Formula	Space group	System	Functional	Remark	Result
α-Ga2O3	R-3c	Br on O's site	DD-RSH-CAM + a hydrogenic model with r2SCAN's band mass	the host's gap may be too wide; this method missed its lab check	(+1/0) defect level above the top of the valence band 5.89 eV; (+1/0) defect level below the bottom of the conduction band 0.02 eV
AlHMe2 adsorbed on bare Cu(111)	-	non-dissociative adsorption, θ = 1.14 nm⁻²	r2SCAN+rVV10	this method missed its lab check; counts from the monomer, though the vapour can be largely dimers	adsorbate binding energy E_b (more negative = stronger binding) -1.75 eV